Calculated properties

BaH₂SiP₄O₁₄ (space group No. 2)
functional: DFT-r2SCAN
valence-band separation E_v1 − E_v2: 0.04 eV

RbAuTe₂ (space group No. 127)
functional: r2SCAN+rVV10
valence-band separation E_v1 − E_v2: 0.04 eV

BaReH9 (space group P63/mmc)
functional: DFT-r2SCAN
valence-band separation E_v1 − E_v2: 0.00 eV

PrZn₃As₃ (space group No. 194)
functional: DFT-r2SCAN
valence-band separation E_v1 − E_v2: 0.00 eV

ferroelectric lithium niobate
functional: DFT-r2SCAN
valence-band separation E_v1 − E_v2: 0.00 eV

rhombohedral barium cyanamide
functional: DFT-r2SCAN
valence-band separation E_v1 − E_v2: 0.00 eV

Y₇O₆F₉ (space group No. 5)
functional: DFT-r2SCAN
valence-band separation E_v1 − E_v2: 0.05 eV

TlIrBr6 (space group C2/m)
functional: r2SCAN+rVV10
valence-band separation E_v1 − E_v2: 0.18 eV

KCuF₆ (space group No. 12)
functional: DFT-r2SCAN
valence-band separation E_v1 − E_v2: 0.10 eV

KTl₃Br₄ (space group No. 65)
functional: r2SCAN+rVV10
valence-band separation E_v1 − E_v2: 1.19 eV

CsRbBi₂O₄ (space group No. 5)
functional: DFT-r2SCAN
valence-band separation E_v1 − E_v2: 0.59 eV

C13H10BrN3O (space group P-1)
functional: r2SCAN+rVV10
valence-band separation E_v1 − E_v2: 0.00 eV

TiGeSe₆ (space group No. 12)
functional: r2SCAN+rVV10
valence-band separation E_v1 − E_v2: 0.04 eV

Rb₃SrHg₂F₉ (space group No. 164)
functional: DFT-r2SCAN
valence-band separation E_v1 − E_v2: 0.00 eV

wolframite-type gallium tantalate (space group No. 13)
functional: DFT-r2SCAN
valence-band separation E_v1 − E_v2: 0.00 eV

C₁₂H₁₆Cs₂N₁₂O₁₆Zn (space group No. 12)
functional: r2SCAN+rVV10
valence-band separation E_v1 − E_v2: 0.00 eV

As₂Te₂O₉ (space group No. 9)
functional: DFT-r2SCAN
valence-band separation E_v1 − E_v2: 0.02 eV

KCdIrCl₆ (space group No. 149)
functional: r2SCAN+rVV10
valence-band separation E_v1 − E_v2: 0.00 eV

CsHf₂Br₉ (space group No. 13)
functional: r2SCAN+rVV10
valence-band separation E_v1 − E_v2: 0.00 eV

C₈H₅F₂N₃S (space group No. 14)
functional: r2SCAN+rVV10
valence-band separation E_v1 − E_v2: 0.00 eV

TlAlSiO₄ (space group No. 62)
functional: DFT-r2SCAN
valence-band separation E_v1 − E_v2: 0.00 eV

Rb2Na2CeO4 (space group C2/m)
functional: DFT-r2SCAN
valence-band separation E_v1 − E_v2: 0.08 eV

In₂Se₂S (space group No. 109)
functional: r2SCAN+rVV10
valence-band separation E_v1 − E_v2: 0.00 eV

Ca₂GeBr₆ (space group No. 162)
functional: r2SCAN+rVV10
valence-band separation E_v1 − E_v2: 1.20 eV

lithium tantalate (space group No. 160)
functional: DFT-r2SCAN
valence-band separation E_v1 − E_v2: 0.19 eV

Li2Tl2Se3S (space group C2)
functional: r2SCAN+rVV10
valence-band separation E_v1 − E_v2: 0.03 eV

Ac₂SeO₆ (space group No. 225)
functional: DFT-r2SCAN
valence-band separation E_v1 − E_v2: 0.00 eV

Li₈P₂Se (space group No. 71)
functional: DFT-r2SCAN
valence-band separation E_v1 − E_v2: 0.05 eV

Ca₆AsN₂Br₃ (space group No. 12)
functional: DFT-r2SCAN
valence-band separation E_v1 − E_v2: 0.02 eV

PtO2 (space group R-3m)
functional: r2SCAN+rVV10
valence-band separation E_v1 − E_v2: 1.37 eV

Ba₃PtSe₂ (space group No. 71)
functional: r2SCAN+rVV10
valence-band separation E_v1 − E_v2: 0.01 eV

SrLa₂WO₇ (space group No. 14)
functional: DFT-r2SCAN
valence-band separation E_v1 − E_v2: 0.00 eV